Computed values

At the TASK level, interstitial oxygen near the interface between amorphous SiO<sub>2</sub> and amorphous InGaZnO<sub>4</sub> in model 2 (0.4 Å into the amorphous SiO2 from interface 2, bonded to 2 O at charge +2, bonded to 1 Si + 2 Zn at charge -2) (remark: one site in one model; includes a wider rearrangement of the stack; the defect moves or rebonds away from this site; not converged with the cell's size; the same calculation in HSE06 missed its lab check) shows a (-1/-2) charge transition level above the a-InGaZnO<sub>4</sub> VBM of 1.09 eV.

At the DFT-HSE06 level, C_O with added H near the a-Al<sub>2</sub>O<sub>3</sub>/a-InGaZnO<sub>4</sub> interface (3.5 Å into the amorphous InGaZnO4 from interface 2) (remark: one site in one model; one charge is only metastable; the glass itself may hold the carrier; includes a wider rearrangement of the stack; an unsure charge correction; this method missed its lab check) shows a (+3/+2) charge transition level above the a-InGaZnO<sub>4</sub> VBM of 2.94 eV.

According to DFT-r2SCAN, Sn_Ga with added F near the a-HfO<sub>2</sub>/a-InGaZnO<sub>4</sub> interface (1.1 Å into the amorphous InGaZnO4 from interface 1) (remark: one site in one model; a metastable level in HSE06; the glass itself may hold the carrier; includes a wider rearrangement of the stack; the same calculation in HSE06 missed its lab check) has a (+1/0) charge transition level above the a-InGaZnO<sub>4</sub> VBM of 0.77 eV.